Simulation summary

Formula & Symmetry & Functional & Pressure derivative of the band gap [meV/GPa] & Theoretical hydrostatic deformation potential of the gap (dE_g/dlnV) [eV] & Theoretical a_V (lowest direct gap) [eV] & Incompressibility K [GPa] \\
\hline
Ba2GeTe2F2 & P-4m2 & r2SCAN+rVV10 & -74.1 & 3.12 & 2.08 & 42.2 \\